Computed values

[HSE06] Mg2AsI6Br in P-3, trigonal: average volume per atom = 44 Å³ per atom
[vdW-DF-cx] TlY2Te4 in R-3m, rhombohedral: average volume per atom = 33 Å³ per atom
[HSE06] CaLaNb2O3N3 in Pmc2_1, orthorhombic: average volume per atom = 13 Å³ per atom
[r2SCAN+U] Ba2CuUO6 in I4/m, tetragonal: average volume per atom = 15 Å³ per atom
[r2SCAN] YSc2Zr2N5 in R-3m: average volume per atom = 12 Å³ per atom
[HSE06] InGa4N5 in P21: average volume per atom = 12 Å³ per atom
[r2SCAN] ordered Ga1.5Al1.5O4 in Cm, monoclinic: average volume per atom = 12 Å³ per atom
[r2SCAN] PtBeSi in Pnma: average volume per atom = 13 Å³ per atom
[r2SCAN] Rb4Pt3S5 in P63/mcm: average volume per atom = 27 Å³ per atom
[r2SCAN] Mg2Al2O5 in P-3m1, trigonal: average volume per atom = 10 Å³ per atom
[r2SCAN] ordered ZnHf0.5Ti0.5N2 in P3m1, trigonal: average volume per atom = 11 Å³ per atom
[HSE06] Ga4As3P in P-43m: average volume per atom = 22 Å³ per atom
[r2SCAN+rVV10] La3Au3Bi4 in I-43d, cubic: average volume per atom = 28 Å³ per atom
[r2SCAN+rVV10] Li3Ti8Co3Ni6Sn8 in R3m, rhombohedral: average volume per atom = 15 Å³ per atom
[r2SCAN] Sc2Pt6Zn11 in R-3m, rhombohedral: average volume per atom = 16 Å³ per atom
[r2SCAN+rVV10] MgBe4Se5 in I-4: average volume per atom = 19 Å³ per atom